Computed values

With DFT-PBEsol, we obtain for the (010) face of ordered Sn0.5Ge0.5Se0.5Te0.5 (space group R3m) (8.4 Å film) a surface energy of 0.32 J/m^2.
Calculations on the (110) face of intermetallic AuPt (space group P4/mmm) (11.9 Å film) with DFT-PBE yield a DOS near EF (about ±0.2 eV) of 0.904 states/eV per atom.
Calculations on a (0001) slab of La (about 9 Å thick) with DFT-r2SCAN yield a vacuum work function of 3.17 eV.
Calculations on WMo2N3 (tungsten molybdenum nitride) (space group P-6m2) with DFT-PBE yield a DOS near EF (about ±0.2 eV) of 0.535 states/eV per atom.